Relaxed structures from a DFT study of the gas-phase ligand exchange InHCl2 + BH3 → InH2Cl + BH2Cl

They can include metastable forms and fragments. Learned potentials proposed many of the starting structures.

The reactants' complex (1 B, 2 Cl, 4 H and 1 In atoms, singlet), relaxed in ωB97X-D3(BJ):
8
pbc="F F F"
In 0.025 1.109 0.239
Cl 1.905 2.034 1.156
Cl -1.809 2.402 -0.203
H -0.389 -0.673 0.892
B -0.026 -1.163 -0.25
H 0.941 -1.826 -0.014
H -1.023 -1.62 -0.73
H 0.376 -0.263 -1.089
